| Crystal | Space group | Case | Method | Remark | Result |
|---|---|---|---|---|---|
| Li2CN2 | I4/mmm | +1% biaxial strain in the (001) plane, other dimensions held | r²SCAN | - | harmonic average of the effective mass of holes over crystal directions 1.167 m0; strain energy per atom 0.628 meV per atom; average in-plane stress (σxx + σyy)/2 (tensile > 0) 0.980 GPa |
| MnNiZn6 | I4/mmm | - | r²SCAN | - | a 5.375 Å; lattice parameter c 7.317 Å; crystallographic density Dx 7.948 g/cm^3; mean NN distance 2.638 Å; shortest center-to-vertex distance in the Zn coordination polyhedron 2.638 Å; distance from Zn to its farthest first-shell neighbor 2.688 Å |
| Sr2PtCd intermetallic | #160 | - | r²SCAN+SOC | doubtful: it includes the strain energy of another functional's geometry | ΔEf -0.5 eV atom⁻¹ |
| magnesium copper hafnium telluride MgCu2HfTe4 | #121 | - | PET-OMat-S+D3(BJ) (machine-learned potential) | - | C44 12.20 GPa; polycrystalline Poisson's ratio ν (Hill average) 0.404; longitudinal wave velocity of the polycrystalline aggregate 3.323 km s⁻¹; polycrystalline transverse sound velocity 1.332 km s⁻¹; Debye temperature from elastic constants 146.1 K |